Q: What does HSE06 ΔSCF on r2SCAN+rVV10 geometries give for a surface Al atom (bonded to F and 3 N; 1.7 Å below the adsorbate-free surface's top heavy atom) beside intact adsorbed EtSH on AlN(0001) with 3/4 ML of F (1 ML = one per top-layer Al atom) (1.00 nm⁻² coverage) (remark: its lab check passed, but had no case like this; the slab has an unscreened polarization field; the slab's own field lowers the top's lines by roughly 0.55 eV against the substrate's; a bond of the surface opens)?
A: The XPS chemical shift of Al 2p3/2 from the substrate component is -0.40 eV.

Task: estimate the r2SCAN result for an In atom (bonded to 4 O; to 5 O without the defect; 1.93 Å from the defect) at an O vacancy (charge 0; the missing O was bonded to 2 In and 1 Zn; nearest metals Zn at 1.2 Å, In at 1.9 Å, In at 2.1 Å, Zn at 3.2 Å and Zn at 3.4 Å) in amorphous oxide of In and Zn in the atomic ratio 1:3 (remark: such values missed their lab check, which had only other elements; a learned potential made the glass).
Answer: indium-115 quadrupolar coupling C_Q -304 MHz and ηQ 0.77

Q: What does HSE06 give for a nickel dopant on a magnesium site (Ni_Mg) in magnesium oxide (space group Fm-3m) (global-minimum configuration found for each charge state) (remark: the supercell may bias an open shell's anisotropy; not checked against measurements)?
A: The change in defect formation energy at -1.5% volumetric strain under hydrostatic deformation, charge state +1, Fermi level at the VBM is -31 meV, the change in defect formation energy at +1.5% volumetric strain under hydrostatic deformation, charge state +1, Fermi level at the VBM is 29 meV, the formation energy shift for q = +1 at EF = EV under -2% in-plane biaxial strain on (001), energetically preferred orientation is -98 meV, the formation energy shift for q = +1 at EF = EV under +2% in-plane biaxial strain on (001), energetically preferred orientation is 32 meV, the formation energy at -1% strain under [110] uniaxial stress relative to the unstrained crystal, charge state +1, energetically most favourable orientation, Fermi level at the valence band maximum is -2 meV and the formation energy at +1% strain under [110] uniaxial stress relative to the unstrained crystal, charge state +1, energetically most favourable orientation, Fermi level at the valence band maximum is 47 meV.

Q: What does r2SCAN give for IrAl (CsCl prototype), Σ5 (310)[001] symmetric tilt GB, Mo on Ir site (substituted for Ir where the boundary is most open, one solute atom per 0.85 nm² of grain boundary) (remark: not checked against measurements)?
A: The solute segregation energy, referenced to a substitutional site in bulk IrAl (negative values favour segregation) is -0.03 eV.

Q: What does HSE06 give for C on O's site next to Mg on Hf's site in monoclinic HfO2 (space group P21/c) (charge +1, spin 1/2, on the O site with 3 Hf at a mean 2.08 Å, about C1 symmetry, nucleus: Mg with 6 O at 1.97 to 2.46 Å and 1 C at 2.16 Å, part of the defect, 2.16 Å from the atom with the most spin)?
A: The ²⁵Mg quadrupolar coupling constant CQ is 10.7 MHz, the quadrupolar asymmetry parameter ηQ is 0.42, the N↑ − N↓ in the atom's Voronoi cell is 0.049 electrons, the spin-up minus spin-down s occupation in the atom's PAW sphere is 0.006 electrons, the p contribution to the site's PAW-sphere spin magnetisation is 0.008 electrons and the d-orbital spin population in the atom's PAW sphere is 0.006 electrons.

Task: estimate the PBEsol result for As on Zn's site in zinc-blende ZnSe (space group F-43m) (charge +1) (remark: from a small supercell, whose images affect the defect strongly).
Answer: interatomic separation r(As-Se) for the 4 Se atoms closest to As 2.59 angstrom and stretching force constant between arsenic and each of its 4 nearest selenium atoms 3.6 eV/Å²

Task: estimate the r2SCAN result for an interstitial Ir in organosilicate glass (SiCOH) with a methyl-to-Si ratio of 1 (charge +2, Fermi level at the gap centre, ⟨lowest-energy site⟩ averaged over the simulation cells) (remark: not checked against measurements; the glass is a bond-switching model).
Answer: E_sol vs. bulk Ir 8.18 eV and insertion energy relative to an isolated Ir atom 1.07 eV

Task: estimate the r2SCAN molecular dynamics result for the recoil ejection of Br from the surface of clean Al(111) surface after addition of 3.6 Br/nm² (kick along the outward normal to the Br atom, which has 1 Br-Al bond to the surface and is outermost, 0.83 nm² cell at 0 K, one trajectory after a recoil of 3.5 eV, the departing fragment being the kicked atoms with any ligands that hung on them, less any that have broken away).
Answer: M_frag (atomic spheres) at 21.15 fs 0.00 μB, M_frag (atomic spheres) at 39.6 fs 0.00 μB, M_frag (atomic spheres) at 66.87 fs 0.00 μB, M_frag (atomic spheres) at 107.4 fs 0.00 μB, M_frag (atomic spheres) at 150.17 fs 0.00 μB and M_frag (atomic spheres) at 193.02 fs 0.00 μB

Task: estimate the r2SCAN on HSE06 geometries result for a gallium monovacancy neighboring a beryllium dopant on a gallium site (V_Ga–Be_Ga) in hexagonal gallium nitride (charge -1, spin 3/2, about C1 symmetry, nucleus: N with 1 Be at 1.76 Å and 2 Ga at 1.93 Å, with the most spin) (remark: in a test radical the isotropic part was over 25% off the all-electron value).
Answer: ¹⁴N isotropic hyperfine coupling constant 18.8 MHz and ¹⁴N dipolar HFCC A_dip (A∥ = A_iso + 2A_dip) 12.8 MHz

Q: What does r2SCAN + Landauer transport give for the CsCl-type RuAl Σ3 (111)[1-10] symmetric tilt boundary with Mg replacing Ru (with 6.49 solute atoms per square nanometre) (remark: this method missed its lab check on pure metals' clean boundaries; the solute changed the boundary's structure; may not be converged)?
A: The excess specific resistance relative to the clean boundary is 1.87 fΩ m², the areal resistance is 3.37 fΩ m², the average reflection probability R is 82.4 % and the ballistic Landauer conductance per unit area is 0.2443 ×10¹⁵ S/m².

Task: estimate the DD-RSH-CAM result for a tantalum dopant on a silicon site (Ta_Si) in silicon carbodiimide nitride (space group Aea2) (remark: spin-orbit coupling matters here, and is left out; less sure for a partly filled d or f shell; this method missed its lab check).
Answer: transition level ε(0/+1) measured from the VBM 4.04 eV and transition level ε(0/+1) measured down from the CBM 3.42 eV

Q: What does HSE06 on r2SCAN geometries give for a Zn atom (bonded to 4 O; 3.77 Å from the defect) at interstitial H (charge -1; as a hydroxyl; nearest metals Zn at 2.5 Å, Ga at 2.7 Å, Zn at 2.7 Å, In at 2.9 Å and In at 2.9 Å) in amorphous indium gallium zinc oxide with an atomic ratio of In:Ga:Zn = 2:1:3 (remark: such values missed their lab check; a learned potential made the glass; it may ionize in a larger cell; metals trap two of the electrons, and in HSE06 such forms are almost never as stable as charge +1; includes a lasting rearrangement of the glass)?
A: The ⁶⁷Zn NQCC (C_Q) is 31.4 MHz.

Q: What does r2SCAN+rVV10 give for an unsupported 6-cation-layer slab model of the rutile (P42/mnm) GeO2 (100) surface (3 adsorbed H2O per face in a 2×2 cell (51 Å²)) (remark: the same calculation in HSE06 missed its lab check; sensitive to the arrangement of H; the k-mesh can miss a band edge)?
A: The ionisation potential from the bulk valence band maximum averaged over the two faces is 6.78 eV.

Task: estimate the r2SCAN result for an O atom (bonded to 3 Ga; 2.93 Å from the defect) at interstitial H (charge -1; as H on metal; nearest metals Ga at 1.5 Å, In at 2.5 Å, Ga at 2.8 Å, Ga at 2.9 Å and Ga at 3.2 Å) in amorphous In-Ga oxide (In:Ga = 1:5) (remark: such values missed their lab check; a learned potential made the glass; usually not the lowest form at this charge).
Answer: ¹⁷O quadrupolar coupling constant C_Q 4.16 MHz and ηQ 0.72

Task: estimate the PBEsol result for the band of the symmetric Hf-O stretch of O bonded to C and Hf (mixed with the motion of the slab's own bonds; one mode per cell) at the reacting site after the step O-H* + Hf(OMe)4 → O-Hf(OMe)3* + MeOH on hydroxylated α-Al2O3(0001), with 15.3 bridging OH per nm² (1.4 nm² cell) (remark: not checked against measurements; the product may have lower forms; less sure, as it couples to atoms that were held).
Answer: infrared band strength per cell for out-of-plane polarisation 0.5 km/mol

Task: estimate the rev-vdW-DF2//r2SCAN+rVV10 result for the etch reaction Co(s) + Hhfac(g) → Co(hfac)(g) + 0.5 H2(g) of Co bulk (space group P63/mmc) (remark: only r2SCAN+rVV10 has a lab check's verdict).
Answer: overall reaction energy, normalised to the number of atoms removed 2.86 eV